Computed values

The reaction Ir(acac)3 → Ir(acac)2* + acac* (Ir(acac)3 = tris(acetylacetonato)iridium) on bare Ru(0001) surface (1.57 nm² periodic slab model) was studied in rev-vdW-DF2//r2SCAN+rVV10 (remark: r2SCAN+rVV10 missed its lab check on barriers), where its saddle-point energy relative to the isolated reactants equals -2.21 eV. Within optB88-vdW//r2SCAN+rVV10, the reaction O-H* + HfCpCl3 → O-HfCl3* + CpH (HfCpCl3 = trichloro(cyclopentadienyl)hafnium) at a full inhibitor layer of acetic acid (bound by AcOH + OH* → C2H3O2* + H2O; 6.7 per nm²), less one molecule per cell, on amorphous HfO₂ surface with an OH density of 6.7 nm⁻² (1.19 nm² periodic slab model) (remark: not checked against measurements; a lower path may exist; a surface atom is drawn up, over an unknown barrier; an unconfirmed saddle; one patch of a glass that a learned potential made; the top may be a constrained point on the way into the layer) is found to have a saddle-point energy relative to the isolated reactants of 0.52 eV, an Ea from the adsorbed state of 1.74 eV and an inhibitor-induced shift in transition-state energy (inhibited minus uninhibited surface, each at its best site) of 1.69 eV. The reaction Hf(NMe2)4 → Hf(NMe2)3* + NMe2* (Hf(NMe2)4 = tetrakis(dimethylamido)hafnium) at a full inhibitor layer of acetone (bound by acetone → C3H5O* + ½ H2; 4.7 per nm²) on bare W(110) (1.48 nm² cell) was studied in optB88-vdW//r2SCAN+rVV10 (remark: not checked against measurements; a structure isn't fully relaxed; from a constrained structure, not a true saddle), where its saddle-point energy relative to the isolated reactants equals 2.65 eV, its Ea from the adsorbed state equals 3.61 eV and its inhibitor-induced shift in transition-state energy (inhibited minus uninhibited surface, each at its best site) equals 5.61 eV. The reaction [C2H5S2]* + Ru(EtCp)2 → EtCp* + [C2H5S2]Ru(EtCp)* (Ru(EtCp)2 = bis(ethylcyclopentadienyl)ruthenium) at a full inhibitor layer of 1,2-ethanedithiol (bound by ethanedithiol → C2H5S2* + ½ H2; 3.4 per nm²), less one molecule per cell, on clean TiN(100) surface (1.78 nm² periodic slab model) was studied in rev-vdW-DF2//r2SCAN+rVV10 (remark: not checked against measurements; an unconfirmed saddle; other bonds change too; the reference layer relaxed to a lower form), where its saddle-point energy relative to the isolated reactants equals 1.23 eV and its Ea from the adsorbed state equals 2.27 eV. The reaction HfCp(NMe2)3 → Hf(C5H5)(NMe2)2* + NMe2* (HfCp(NMe2)3 = (cyclopentadienyl)tris(dimethylamido)hafnium) on wz-CoO(0001) with 5.7 bridging OH nm⁻², as a model of the native oxide on cobalt (1.40 nm² periodic slab model) was studied in rev-vdW-DF2//r2SCAN+rVV10 (remark: r2SCAN+rVV10 missed its lab check on barriers; a lower path may exist; this method nearly closes the oxide's gap), where its saddle-point energy relative to the isolated reactants equals -1.02 eV. The reaction Ru(EtCp)2 → Ru(EtCp)* + EtCp* (Ru(EtCp)2 = bis(ethylcyclopentadienyl)ruthenium) at a full inhibitor layer of (dimethylamino)trimethylsilane (bound by SiMe3(NMe2) + H* → SiC3H9* + C2H7N; 2.8 per nm²) on hydroxylated wurtzite ZnO(0001), with 5.6 bridging OH per nm² (1.44 nm² cell) was studied in rev-vdW-DF2//r2SCAN+rVV10 (remark: not checked against measurements; from a constrained structure, not a true saddle; other bonds change too; the polar slab has an unscreened field), where its saddle-point energy relative to the isolated reactants equals 5.52 eV, its Ea from the adsorbed state equals 5.98 eV and its inhibitor-induced shift in transition-state energy (inhibited minus uninhibited surface, each at its best site) equals 4.74 eV. Within rev-vdW-DF2//r2SCAN+rVV10, the reaction O-H* + HfCl4 → O-HfCl3* + HCl at a full inhibitor layer of (dimethylamino)dimethyl(3,3,3-trifluoropropyl)silane (bound by SiMe2(C2H4CF3)(NMe2) + H* → SiC5H10F3* + C2H7N; 2.1 per nm²) on amorphous SiO₂ surface with an OH density of 4.1 nm⁻² (1.45 nm² periodic slab model) (remark: not checked against measurements; one patch of a glass that a learned potential made; the slab has a lower form) is found to have a saddle-point energy relative to the isolated reactants of 0.41 eV, an Ea from the adsorbed state of 0.83 eV, an inhibitor-induced shift in transition-state energy (inhibited minus uninhibited surface, each at its best site) of 0.88 eV, an adsorbed-product state energy with respect to the isolated reactants of 0.16 eV and an E(separated products) − E(separated reactants) of 0.28 eV. The reaction [C4H9S]* + Ru(tmm)(CO)3 → [C4H9S]Ru(tmm)(CO)2* + CO (Ru(tmm)(CO)3 = tricarbonyl(trimethylenemethane)ruthenium) at a full inhibitor layer of butanethiol (bound by BuSH → C4H9S* + ½ H2; 5.0 per nm²) on (2×1)-O/Mo(110) with 1/2 ML of O at 3-fold sites (1.82 nm² periodic slab model) was studied in r2SCAN+rVV10 (remark: not checked against measurements; from a constrained structure, not a true saddle), where its saddle-point energy relative to the isolated reactants equals 2.67 eV and its Ea from the adsorbed state equals 3.23 eV. The reaction Ge-H* + MoOCl4 → Ge-(MoOCl4·H)* on 2×1-reconstructed Ge(100) with both atoms of each dimer terminated by one H apiece (1.28 nm² periodic slab model) was studied in optB88-vdW//r2SCAN+rVV10 (remark: r2SCAN+rVV10 missed its lab check on barriers; a higher saddle may lie on the way), where its saddle-point energy relative to the isolated reactants equals -0.11 eV. The reaction Ru(tmm)(CO)3 → C7H5O3Ru* + H* (by C-H scission; Ru(tmm)(CO)3 = tricarbonyl(trimethylenemethane)ruthenium) on bare Cu(100) surface (1.01 nm² periodic slab model) was studied in r2SCAN+rVV10 (remark: this method missed its lab check on barriers), where its saddle-point energy relative to the isolated reactants equals -0.39 eV. The reaction N-[C6H12BO2]* + HfCl4 → N-HfCl3* + [C6H12BO2]Cl at a full inhibitor layer of pinacolborane (bound by HBpin + H* → BC6H12O2* + H2; 1.7 per nm²), less one molecule per cell, on a-Si₃N₄ with 4.3 NH₂/nm² and 4.3 NH/nm² (1.16 nm² periodic slab model) was studied in r2SCAN+rVV10 (remark: not checked against measurements; its edge-sharing tetrahedra may be unusually reactive; one patch of a glass that a learned potential made; the slab has a lower form), where its saddle-point energy relative to the isolated reactants equals 0.31 eV, its Ea from the adsorbed state equals 2.36 eV, its adsorbed-product state energy with respect to the isolated reactants equals -0.46 eV and its E(separated products) − E(separated reactants) equals 0.25 eV. The reaction Ru(tmm)(CO)3 → Ru(tmm)(CO)3* (between the inhibitors; Ru(tmm)(CO)3 = tricarbonyl(trimethylenemethane)ruthenium) at a full inhibitor layer of trimethoxy(propyl)silane (bound by Si(nPr)(OMe)3 → SiC6H15O3* + ½ H2; 1.4 per nm²) on bare Co(0001) surface (1.47 nm² periodic slab model) was studied in r2SCAN+rVV10 (remark: not checked against measurements; the top may be a constrained point on the way into the layer), where its saddle-point energy relative to the isolated reactants equals 0.00 eV and its Ea from the adsorbed state equals 0.54 eV. The reaction O-H* + SiHCl3 → O-SiCl3* + H2 on amorphous Al₂O₃ surface with an OH density of 7.2 nm⁻² (1.11 nm² periodic slab model) was studied in optB88-vdW//r2SCAN+rVV10 (remark: r2SCAN+rVV10 missed its lab check on barriers; a higher saddle may lie on the way; one patch of a glass that a learned potential made; other bonds change too; the slab has a lower form), where its saddle-point energy relative to the isolated reactants equals -0.32 eV. Within HSE06-D3(BJ)//r2SCAN+rVV10, the reaction O-H* + MoCl5 → O-MoCl4* + HCl at a full inhibitor layer of bis(dimethylamino)dimethylsilane (bound by SiMe2(NMe2)2 + H* → SiC4H12N* + C2H7N; 2.0 per nm²), less one molecule per cell, on native oxide of molybdenum, modeled as amorphous MoO₃ with 4.1 OH per nm² (1.46 nm² periodic slab model) (remark: not checked against measurements; one patch of a glass that a learned potential made; the reference layer relaxed to a lower form; the top may be a constrained point on the way into the layer) is found to have a saddle-point energy relative to the isolated reactants of -0.99 eV and an inhibitor-induced shift in transition-state energy (inhibited minus uninhibited surface, each at its best site) of -0.87 eV. The reaction MoF6 → MoF5* + F* on GaN(0001), with OH on three in four of the top Ga atoms and H2O on the rest (1.05 nm² cell) was studied in rev-vdW-DF2//r2SCAN+rVV10 (remark: r2SCAN+rVV10 missed its lab check on barriers; other bonds change too; the polar slab has an unscreened field; the saddle may be that of another motion; the slab has a lower form), where its saddle-point energy relative to the isolated reactants equals -0.13 eV.